With PBEsol+SOC, we obtain for Li3 Ta1 Te4 in No. 215 an average electron effective mass of 1.35 m0.
Calculations on Ba3 O1 Si1 in No. 74 with HISS+SOC yield an average electron effective mass of 0.19 m0.
Calculations on Br1 Cl3 I8 in No. 1 with optB86b-vdW yield an average electron effective mass of 0.85 m0.
Calculations on Au1 Br3 Rb4 in No. 65 with DFT-PBEsol (remark: doubtful) yield an average electron effective mass of 0.59 m0.
With TM, we obtain for Pb3 Se1 Sn2 Te4 in No. 166 (remark: doubtful: the gap is so narrow that the bands may be inverted) an average electron effective mass of 0.13 m0.
Calculations on S4 Se1 Sn1 Te1 W2 in No. 8 with r²SCAN+rVV10 yield an average electron effective mass of 1.28 m0.
With DFT-PBEsol, we obtain for Fe1 Li1 O6 Sn1 Zr1 in No. 146 (remark: not the ground state) an average electron effective mass of 2.83 m0.
With DFT-PBEsol, we obtain for Ca2 F7 K3 in No. 139 an average electron effective mass of 0.57 m0.